Calculated properties

Q: What does r²SCAN give for SiP$_{2}$ON$_{4}$ in Pbam, #55?
A: The formation energy is -0.95 eV per atom.